Computed values

Crystal & Space group & System & Theory & Result & expt. \\
\hline
SrCa₂As₂ (strontium calcium arsenide) & P-3m1 & (0001) plane strained biaxially by -2.4% & optB88-vdW & strain-induced change in total energy 8.375 meV/atom; average in-plane stress (σxx + σyy)/2 (tensile > 0) -1.900 GPa & - \\
α-quartz GeO₂ & P3₁21 & +2.25% [1-100]/[11-20] shear strain & M05 & calculated Eg 6.5 eV & unstrained GeO2 (hexagonal, quartz type, P3121): band gap = 6.6 eV \\